DFT results

When an oxygen atom occupying an arsenic lattice site in zinc-blende gallium arsenide (F$\bar{4}$3m) (charge 0, spin 1/2, about C3v symmetry, nucleus: As with 4 Ga at 2.45 to 2.46 Å, 10.08 Å from the atom with the most spin, mean of 3 alike) is calculated with r2SCAN on HSE06 geometries (remark: this charge is never the stable one; the sign means little, as η is near 1), the quadrupole coupling eQVzz/h of ⁷⁵As is -2.24 MHz. We ran PBEsol on the band of the antisymmetric deformation of CH3 bonded to Si (2 modes per cell) at the reacting site after the step SiH3CH3(g) → SiH2CH3* + H* (at the two atoms of one dimer (bare Si and bare Si)) on Si(001)-2×1 surface without adsorbates (cell area 2.4 nm²) (remark: not checked against measurements; the product may have lower forms) and found that its infrared intensity (per cell, field normal to the surface) is 3.9 km/mol. We ran rev-vdW-DF2 on Mo(N(CH3)2)4 adsorbed on Mo(110) precovered with 11.4 Si per nm² (surface cell area 1.75 nm²) (remark: this method missed its lab check on clean surfaces; includes a transfer of charge that depends on the cell, and is probably overstated; an adsorbed state may be short-lived; it binds differently on the clean surface) and found that its change in adsorption energy from the clean surface (positive if weaker) is 2.51 eV. When MoF$_6$ on OH-terminated 4H-SiC(0001), all top-layer Si dangling bonds capped by OH (associative (non-dissociative) adsorption at 1.02 nm⁻²) is calculated with r2SCAN+rVV10 (remark: the gap nearly closes, so it's sensitive to the cell and method; an idealized termination), the deformation energy of the surface is 0.02 eV, the deformation energy of the adsorbate is 0.01 eV, the interaction energy of the deformed adsorbate and surface is -0.37 eV and the nonlocal dispersion term of the adsorption energy is -0.21 eV. When gaseous FeI3 (name: iron triiodide) is calculated with ωB97X-D3(BJ), the Fe-I distance (center to ligand) is 2.440 Å and the I-Fe-I angle is 120 degrees. We ran rev-vdW-DF2//r2SCAN+rVV10 on adsorbed SiHCl$_3$ on amorphous SiO$_2$ at an OH coverage of 4.1 groups per nm² (associative (non-dissociative) adsorption at 0.69 nm⁻²) (remark: the same calculation in r2SCAN+rVV10 missed its lab check; one small patch, and a learned potential made the glass; the surface is metastable, as it has a lower form) and found that its adsorption energy (negative if bound) is -0.58 eV. We ran PBEsol ΔSCF on r2SCAN+rVV10 geometries on a Ga atom (bonded to 2 C, and to O of the surface) of intact adsorbed GaEt3 on pristine am-InGaZnO$_4$ surface (adsorbed at an areal density of 0.86/nm²) (remark: its lab check passed, but had no case like this; one small patch, and a learned potential made the glass; partly dissociated, with a bond stretched by over 18%; its calibration, in a metal, may not carry over; at best metastable, as a reacted form is lower) and found that its core-level Ga 2p3/2 binding energy (from the vacuum level of the adsorbate-free surface, calibrated to one measured line) is 1122.76 eV. We ran a mean-field microkinetic model on RPBE//rev-vdW-DF2 (worse than guessing on published processes) on two-step thermal ALD of Ir on the Ir(111) substrate (A: Ir(Me-amd)(CO)$_2$, B: NH$_3$) (doses: 10 Pa for 2 s then 100 Pa for 10 s, with 5 s purges, Me-amd: N,N'-dimethylacetamidinate) (remark: this model missed its lab check; the model has no sink for the precursor's carbon, so any that stays limits growth; self-limited growth, with solid C favoured; growth that counts as self-limited may still rise with the dose) and found that its net Ir growth per cycle (300 °C) is 0.62 atoms/nm². When the polar dissociation of an isolated SeO(OH)$_2$ molecule to SeO(OH)⁺ and OH⁻ by electron impact is calculated with ωB97M-V//ωB97X-D3(BJ) (remark: not checked against measurements), the thermochemical threshold energy at 0 K is 10.18 eV. When TaCoSi (Pnma) (r2SCAN structure, axes b < a < c) is calculated with LAK, the mean Fermi velocity is 2.56 ×10⁵ m/s. When a free pair of neutral carbon and copper atoms (in the lowest electronic state located) is calculated with scalar-relativistic r2SCAN, the highest occupied orbital energy (0.9 Å apart) is -5.62 eV, the highest occupied orbital energy (1 Å apart) is -5.61 eV, the highest occupied orbital energy (1.1 Å apart) is -5.57 eV, the highest occupied orbital energy (1.2 Å apart) is -5.49 eV, the highest occupied orbital energy (1.3 Å apart) is -5.41 eV and the highest occupied orbital energy (1.4 Å apart) is -5.32 eV. When the surface reaction CH$_2$CHCH$_2$* → CH$_2$CCH$_2$* + H* on the Si-terminated MnP-type RhSi(011) surface (axes b < a < c) is calculated with harmonic transition-state theory on rev-vdW-DF2 (remark: this method missed its lab check on barriers), the log10 of the forward rate constant in s⁻¹ (200 °C) is 1.0, the log10 of the forward rate constant in s⁻¹ (300 °C) is 3.0, the log10 of the forward rate constant in s⁻¹ (400 °C) is 4.5 and the log10 of the backward rate constant in s⁻¹ (300 °C, per site at unit coverages) is 6.6. When gaseous Si(NMe2)3(OMe) (name: tris(dimethylamino)(methoxy)silane) is calculated with binary-encounter-Bethe (BEB) theory on Hartree-Fock orbitals with an ωB97M-V threshold (remark: not checked against measurements), the electron-impact ionization rate coefficient (Maxwellian electrons, kT = 2 eV) is 7.7e-16 m³/s, the electron-impact ionization rate coefficient (Maxwellian electrons, kT = 3 eV) is 5.5e-15 m³/s, the electron-impact ionization rate coefficient (Maxwellian electrons, kT = 5 eV) is 3.5e-14 m³/s and the electron-impact ionization rate coefficient (Maxwellian electrons, kT = 10 eV) is 1.9e-13 m³/s. When a free pair of neutral hafnium and gold atoms (lowest state identified, atoms colliding head-on, vs. initial relative kinetic energy) is calculated with scalar-relativistic LDA (remark: not checked against measurements; lacks spin-orbit coupling, which matters here), the distance of closest approach (at 1 eV) is 1.876 Å, the distance of closest approach (at 3 eV) is 1.812 Å, the distance of closest approach (at 10 eV) is 1.669 Å, the distance of closest approach (at 30 eV) is 1.474 Å and the distance of closest approach (at 100 eV) is 1.224 Å. When the gas-phase dissociative ionization e⁻ + InHCl2 → InCl2 + H⁺ + 2 e⁻ is calculated with r2SCAN-D4//ωB97X-D3(BJ) (remark: not checked against measurements), the thermochemical threshold energy at 0 K is 16.34 eV. When a copper atom occupying a gallium lattice site in monoclinic gallium oxide (at the Ga site with 6 O neighbors (average distance 2.00 Å), spin moment 2 μB in the 0 charge state and 1 μB in the -1 charge state) is calculated with r2SCAN + one-dimensional multiphonon theory with HSE06 coupling (remark: from an extrapolated curve; depends on where the coupling is taken; such values missed their lab check badly, and real capture can be far faster), the direct multiphonon capture cross-section at 300 K (electron capture at charge 0) is 1.3e-16 cm². We ran PBEsol on SrTiO$_3$ in its perovskite form (single-domain R3c film, (110) orientation, biaxial strain of 0%, a ≤ b in pseudocubic notation, fixed cell at 0 K) (remark: the same calculation in r2SCAN+rVV10 missed its lab check; functionals disagree on how polar it is; seems to include a switch that may be irreversible; the cell is polar, so this may be a frozen ferroelectric's response; its symmetry isn't settled; r2SCAN+rVV10 missed a lab check of how strain shifts anatase's soft mode; omits the quantum motion that keeps real SrTiO3 non-polar) and found that its polarization induced by 1 MV/cm (normal to the film, in the softer sense) is 44.64 μC/cm² and its energy density stored at 1 MV/cm (normal to the film, in the softer sense) is 4.01 J/cm³. When an O atom (bonded to 2 Ga and 1 Zn; 2.70 Å from the defect) at interstitial H (charge +1; as a hydroxyl; nearest metals Ga at 2.4 Å, Zn at 2.5 Å, Zn at 2.5 Å, Zn at 2.6 Å and Zn at 2.8 Å) in a-GaZnO (Ga:Zn = 1:2) is calculated with LAK on r2SCAN geometries (remark: such values missed their lab check; a learned potential made the glass; includes a lasting rearrangement of the glass), the quadrupole coupling C_Q of ¹⁷O is 3.91 MHz. When the etch step (*N)SiF3 + H2(g) → *NH + SiHF3(g) (H2 breaking the last Si-N back bond; once the site has reacted with 2 HF; the site also has a dative bond) on β-Si$_3$N$_4$(0001) slab capped with 6.0 NH$_2$/nm² and 6.0 NH/nm² (1.50 nm² surface cell) is calculated with HSE06-D3(BJ)//r2SCAN+rVV10 with a CCSD(T) cluster correction (remark: not checked against measurements; the reference surface relaxed to a lower form), the adsorption energy before reaction (negative if bound) is -0.08 eV, the reaction energy (from the separated reactants to the separated products) is 0.67 eV, the reaction energy (from the separated reactants to the adsorbed products, before desorption) is 0.17 eV and the desorption energy of the gaseous product is 0.51 eV. When a C atom (bonded to 3 H and N; one of 4 alike) of intact adsorbed Zr(NEtMe)4 on bare, unpassivated (0001) surface of the α polymorph of Al$_2$O$_3$ (adsorbed at an areal density of 0.73/nm²) is calculated with PBEsol ΔSCF on r2SCAN+rVV10 geometries (remark: its lab check passed, but had no case like this), the core-level C 1s binding energy (from the vacuum level of the adsorbate-free surface, calibrated to one measured line) is 290.46 eV. We ran RPBE//r2SCAN+rVV10 on acetone adsorbed on bare Cu(111) (0.88 nm² cell) (remark: not checked against measurements) and found that its molecular adsorption energy (negative if bound) is 0.32 eV. When Mo(NH$_3$)F* → Mo(NH$_2$)(HF)* on the Mo/N-terminated β-Mo$_2$N(001) surface is calculated with optB88-vdW//rev-vdW-DF2 (remark: the same calculation in rev-vdW-DF2 missed its lab check; probably too high; no saddle, and the path may rise further), the energy of the proposed path's top above the adsorbed reactant is 1.79 eV. When an O atom (bonded to 4 In; 3.34 Å from the defect) at an O vacancy (charge 0; the missing O was bonded to 3 In; nearest metals In at 1.8 Å, In at 1.8 Å, In at 2.5 Å, In at 3.4 Å and In at 3.7 Å) in amorphous In2O3 is calculated with r2SCAN (remark: not checked against measurements; a learned potential made the glass; with the core hole its sign may differ), the initial-state O 1s binding-energy shift (relative to its element's mean in the defect-free film) is 0.27 eV and the initial-state O 1s binding-energy shift (relative to the same atom without the defect) is -0.11 eV. We ran HSE06 on r2SCAN+rVV10 geometries on a free-standing (010) film of 6 cation layers cut from polar orthorhombic (Pca21) Hf0.5Zr0.5O2 (polar axis c, Hf and Zr in alternate planes, with 1 H2O taken up on each face per 27 Å² cell) (remark: not checked against measurements; sensitive to the arrangement of H; the k-mesh can miss a band edge) and found that its electron affinity (from the bulk band edge, mean of both faces) is 1.94 eV.